When a CsAgBiCl6(1 0 0) slab (C2) (d_slab = 10.7 Å) is calculated with HSEsol (remark: doubtful: it includes the strain energy of another functional's geometry), the surface energy is 0.07 J/m².

When a Zr3Ni(1 0 0) slab (Cmcm) (d_slab = 8.0 Å) is calculated with r2SCAN, the surface energy is 1.86 J/m².

When an ordered Mg0.5Zn0.5S(1 0 0) slab (Pmn2_1) (d_slab = 11.7 Å) is calculated with PBEsol, the surface energy is 0.51 J/m².

When a Fe2Co2Al7(0 1 0) slab (C2/m) (d_slab = 7.4 Å) is calculated with HSE03 (remark: doubtful: it includes the strain energy of another functional's geometry), the surface energy is 1.88 J/m².

When a CoPd5(1 0 0) slab (Cmmm) (d_slab = 5.7 Å) is calculated with PBEsol, the surface energy is 1.99 J/m².

When a Ti3Ta2C4(0 0 1) slab (C2/m) (d_slab = 6.5 Å) is calculated with vdW-DF-C09 (remark: doubtful: it includes the strain energy of another functional's geometry), the surface energy is 3.19 J/m².

We ran r2SCAN on a Sc3FeIn3Ge2(10-10) slab (P-62m) (d_slab = 18.3 Å) (remark: doubtful: it includes the strain energy of another functional's geometry) and found that its surface energy is 1.12 J/m².

When a Ta4GaGeC2(11-20) slab (P-6m2) (d_slab = 7.9 Å) is calculated with r2SCAN, the surface energy is 2.53 J/m².

We ran PBEsol on the (110) surface of TiRhCu (I4mm) (8.9 Å film) and found that its surface energy is 2.02 J/m².

We ran r2SCAN on a ScPdIn2(1 1 0) slab (C2/m) (d_slab = 4.5 Å) and found that its surface energy is 1.05 J/m².

We ran HSE06 on a Ba2MnO4(0 0 1) slab (I4/mmm) (d_slab = 13.1 Å) (remark: not the ground state; doubtful: it includes the strain energy of another functional's geometry) and found that its surface energy is 0.29 J/m².

When a Ti2NbCN2(0 0 1) slab (I4/mmm) (d_slab = 12.8 Å) is calculated with r2SCAN, the surface energy is 1.42 J/m².

When a BaLaNO(11-20) slab (R3m) (d_slab = 9.4 Å) is calculated with vdW-DF (remark: doubtful: it includes the strain energy of another functional's geometry), the surface energy is 1.18 J/m².

When the (0001) surface of D019 Co3Pt (P63/mmc) (6.1 Å film) is calculated with HSEsol (remark: doubtful: it includes the strain energy of another functional's geometry), the surface energy is 1.62 J/m².

We ran rev-vdW-DF2 on a NbW3Mo6(1 0 0) slab (P2_1/m) (d_slab = 14.9 Å) (remark: doubtful: it includes the strain energy of another functional's geometry) and found that its surface energy is 3.49 J/m².

We ran HSE06 on a 2H-copper aluminum oxide(10-10) slab (d_slab = 7.4 Å) and found that its surface energy is 0.96 J/m².

We ran PBEsol on a ZrCu2Ga(1 1 0) slab (Fm-3m) (d_slab = 4.3 Å) and found that its surface energy is 1.71 J/m².

When a nickel metasilicate(0 0 1) slab (C2/c) (d_slab = 4.9 Å) is calculated with rigid-ion Morse (force field) (remark: doubtful: the cells may differ in a second way, such as a distortion that only some of them made, so their differences needn't come from the stated change), the surface energy is 1.53 J/m².

We ran SevenNet-0 (machine-learned potential) on a V5MnRu4(1 1 0) slab (P4/mmm) (d_slab = 8.3 Å) and found that its surface energy is 2.02 J/m².

When a (11-20)-oriented surface of tistarite (titanium(III) oxide) (d_slab = 7.6 Å) is calculated with PET-MAD-S 1.6 (machine-learned potential), the surface energy is 1.53 J/m².

We ran HSE06 on a Ru2CoCu(11-20) slab (P-6m2) (d_slab = 5.2 Å) (remark: doubtful: it includes the strain energy of another functional's geometry) and found that its surface energy is 1.86 J/m².

When the (11-20) surface of GdB2 (P6/mmm) (8.2 Å film) is calculated with PBEsol+U (remark: doubtful: it includes the strain energy of another functional's geometry), the surface energy is 2.05 J/m².

We ran PBEsol on the (0001) surface of Rh2NiAl4 (R-3m) (20.0 Å film) and found that its surface energy is 1.64 J/m².

We ran r2SCAN+rVV10 on a Ta5Mn4Rh(1 1 0) slab (P4/mmm) (d_slab = 8.5 Å) (remark: doubtful: it includes the strain energy of another functional's geometry) and found that its surface energy is 3.21 J/m².